According to HSE06, O_i⁰ in Ca3SnSe4 (calcium tin selenide) (Cmmm, no. 65) (supercell size: 32 atoms) has a computed widest gap near the Fermi level of 1.952 eV and a computed gap between filled and empty levels of 1.952 eV. According to SevenNet-0 (machine-learned potential), GeHfO8SiTi (Imm2, no. 44) has an energy of formation of -2.64 eV per atom.